Task: estimate the PBEsol + Boltzmann transport with a constant relaxation time result for HfLa3Sb5 [P6_3/mcm] (after r2SCAN structural relaxation) (remark: the same calculation in r2SCAN missed its lab check on Hall coefficients for a constant mean free path; without dispersion, so weakly bound layers or chains may lie too far apart; may not be converged; so anisotropic that a polycrystal's value can lie far from the mean).
Answer: ordinary weak-field Hall coefficient at 295 K (negative if electron-like) (field along a) 10.3 ×10⁻¹⁰ m³/C, ordinary weak-field Hall coefficient at 295 K (negative if electron-like) (field along c) -8.85 ×10⁻¹⁰ m³/C and ordinary weak-field Hall coefficient at 295 K (negative if electron-like) (averaged over directions) 3.88 ×10⁻¹⁰ m³/C

Q: What does B2GP-PLYP-D3(BJ)//ωB97X-D3(BJ) give for the gas-phase dissociation GeH2Me → GeH2 + CH3 (remark: not checked against measurements)?
A: The bond dissociation energy at 0 K is 2.15 eV.

Task: estimate the r2SCAN+rVV10 result for the band of the bend of GeH bonded to Ge and two Si (2 modes per cell) at the reacting site before the step GeH3* → GeH* + H2(g) (at two bonded surface atoms (Ge-GeH3 and Ge-H)) on Si(110) surface with all other sites capped by H (1.3 nm² per periodic cell) (remark: not checked against measurements; this method's intensities are noisy on Si and Ge, and weak ones by twofold or more).
Answer: infrared intensity (per cell, field normal to the surface) 1.2 km/mol

Task: estimate the ωB97X-D3(BJ) result for gaseous WF2Cl⁺ (triplet, cation of: chlorodifluorotungsten) (remark: a ground state's spin is unsure).
Answer: harmonic wavenumber (mode 1 of 6 in ascending order) 97 cm-1, harmonic wavenumber (mode 2 of 6 in ascending order) 124 cm-1, harmonic wavenumber (mode 3 of 6 in ascending order) 185 cm-1, harmonic wavenumber (mode 4 of 6 in ascending order) 492 cm-1, harmonic wavenumber (mode 5 of 6 in ascending order) 777 cm-1 and harmonic wavenumber (mode 6 of 6 in ascending order) 798 cm-1

Task: estimate the r2SCAN with HSE06 band edges result for a substitutional Pd impurity at the Si site (Pd_Si) in ordered Ge0.25Si0.75 [P-4m2] (ordered alloy, 1c site with 4 Si nearest neighbors at an average distance of 2.36 Å) (remark: less sure for a partly filled d or f shell; this method missed its lab check).
Answer: transition level above valence band (+1/0) 0.31 eV, transition level below conduction band (+1/0) 0.61 eV, transition level above valence band (0/-1) 0.72 eV and transition level below conduction band (0/-1) 0.21 eV

Task: estimate the r2SCAN+rVV10 result for an inhibitor layer of 1,2-ethanedithiol (bound by ethanedithiol → C2H5S2* + ½ H2) on clean Cu(111) surface (1.48 nm² surface unit cell, packing density 0.7 molecules/nm²).
Answer: fraction of the surface covered by the molecules' van der Waals spheres 0.20, diameter of the widest opening 9.1 Å and mean height of the molecules' top atoms above the surface 4.3 Å

Task: estimate the r2SCAN+rVV10 result for the reaction SiH4(g) + H* → SiH3* + H2(g) (exchange with a surface group; the molecule's H atom bonds to the surface group's H atom, and the rest of the molecule stays on the surface) at a surface N adatom on H-covered AlN(0001)-2×2 with N adatoms (1.00 nm² cell) (remark: not checked against measurements; the product isn't quite the equation's).
Answer: reverse barrier (from the adsorbed products) 0.14 eV

Task: estimate the ωB97M(2)//PBE0-D3(BJ) result for the gas-phase reaction Mo(acac)3 → Mo(acac)2 + acac (acac: acetylacetonate) (remark: not checked against measurements).
Answer: reaction enthalpy at 298 K 407.4 kJ/mol

Task: estimate the HSE06 on r2SCAN geometries result for a Ga atom (neighbours O at 1.80, 1.81 and 1.86 Å; H at 1.67 Å; nearest metal Zn at 3.05 Å; 1.67 Å from the defect) at an O vacancy holding two H (charge +2; as one H on metal and a hydroxyl; the missing O was bonded to 2 In, 1 Ga and 1 Zn; nearest metals Ga at 1.9 Å, Zn at 2.1 Å, In at 2.3 Å, In at 2.5 Å and Zn at 3.3 Å) in amorphous InGaZnO4 (cooled at 3 K/ps) (remark: such values missed their lab check; a learned potential made the glass; the sign means little, as η is near 1).
Answer: quadrupole coupling C_Q of ⁷¹Ga 15.2 MHz and field-gradient asymmetry η 0.94

Task: estimate the r2SCAN on r2SCAN+rVV10 geometries result for the reaction Si-Si + HF → Si-F + H-Si of one molecule with one Si-Si bond in amorphous Si:H at 10 at.% H concentration (cell composition H12Si108) (for cleavage of one 2.45 Å bond selected for a low saddle-point energy, between the attacked Si (bonded to 4 Si) and the leaving Si (bonded to 4 Si, at 102°, 114° and 118° to the bond)) (remark: the same calculation in r2SCAN+rVV10 missed its lab check on reaction energies; a learned potential made the glass; some cells of the glass have a lower form).
Answer: reaction energy (from the free gas and the empty glass, negative if favourable) -0.72 eV

Task: estimate the r2SCAN+rVV10//rev-vdW-DF2 result for the elementary step NH2N* + * → NH2* + N* on Ru(10-11) (remark: not checked against measurements).
Answer: reaction energy (each species adsorbed separately) -1.92 eV

Task: estimate the r²SCAN result for an O atom (bonded to 2 In and 1 Zn; 3.04 Å from the defect) at an O vacancy (charge +2; the missing O was bonded to 3 In and 2 Zn; nearest metals In at 2.5 Å, In at 2.5 Å, Zn at 2.5 Å, In at 2.6 Å and Zn at 2.7 Å) in a-In-Zn-O (cation ratio In:Zn = 1:5) (remark: such values missed their lab check; a learned potential made the glass).
Answer: quadrupole coupling C_Q of ¹⁷O 5.16 MHz and field-gradient asymmetry η 0.81